Within r²SCAN, CuGaSi2N4 [I-4] is found to have a volume of 10.0 Å³/atom. Within r²SCAN+rVV10, Ti2AsF [P21/m] is found to have a calculated band gap of 0.00 eV. Within HSE06, ScPS4 [P21/c] is found to have a calculated band gap of 3.21 eV. Within r²SCAN, Ti3Ni3As (titanium nickel arsenide) [Pmm2] (without spin polarization) is found to have a density of 7.04 g/cm³, a cohesive energy of 5.05 eV/atom and a states at Fermi level of 0.372 per eV per atom. RuO2(NO2)(NO3) [P-1] was studied in r²SCAN+rVV10, where its formation energy equals -0.37 eV/atom. Within r²SCAN, the (001) SrLa3Y3HfO12 surface [P1] (remark: may be polar) is found to have a surface energy of 1.31 J/m2. V3Te2Se [P6_3/mmc] was studied in r²SCAN+rVV10, where its formation energy equals -0.74 eV/atom. Within r²SCAN+rVV10, Cd2Ga3P3Se2 [C2] is found to have a magnetic moment of 0.00 μB/atom.